Within PBEsol, C2MoTa in #123 (keeping the TaNbC2 lattice) is found to have a lowest optical phonon frequency at Γ (imaginary shown as negative) of 136.1 1/cm.

Within SevenNet-0 (machine-learned potential), GaIn5Li6 in #156 is found to have a lowest optical phonon frequency at Γ (imaginary shown as negative) of 19.07 1/cm.

AlRu2Ta in #123 was studied in LDA, where its lowest optical phonon frequency at Γ (imaginary shown as negative) equals 139.4 1/cm.

Within PET-OMat-S+D3(BJ) (machine-learned potential), Au3S3Sb in #161 is found to have a lowest optical phonon frequency at Γ (imaginary shown as negative) of 36.36 1/cm.

alpha-CdO4S in #31 was studied in AM05, where its lowest optical phonon frequency at Γ (imaginary shown as negative) equals 58.92 1/cm.

B6Ba in #221 (+3% (111) biaxial strain) was studied in PBEsol, where its lowest optical phonon frequency at Γ (imaginary shown as negative) equals 154.7 1/cm.

AlLiS2 in #156 (+3% biaxial strain parallel to (0001), zero out-of-plane strain) was studied in PET-OMat-S (machine-learned potential), where its lowest optical phonon frequency at Γ (imaginary shown as negative) equals 99.17 1/cm.

Within PET-OMat-S (machine-learned potential), NbSi4Ti in #38 is found to have a lowest optical phonon frequency at Γ (imaginary shown as negative) of 147.9 1/cm.

Co3IrSi4 in #146 (-1% (0001) biaxial strain) was studied in MACE-MPA-0 (machine-learned potential), where its lowest optical phonon frequency at Γ (imaginary shown as negative) equals 129.5 1/cm.

hexagonal-diamond Ge in #194 (+1.2% (10-10) biaxial strain) was studied in GFN1-xTB (tight binding), where its lowest optical phonon frequency at Γ (imaginary shown as negative) equals 50.93 1/cm.

Within PBEsol, ordered HgS0.5Se0.5 in #156 (+2% strain applied along the [0001] axis) is found to have a lowest optical phonon frequency at Γ (imaginary shown as negative) of 22.54 1/cm.

Within PBEsol, Ba2BiO6Sb in #148 (+1.6% biaxial strain parallel to (10-10), zero out-of-plane strain) is found to have a lowest optical phonon frequency at Γ (imaginary shown as negative) of -26.05 1/cm.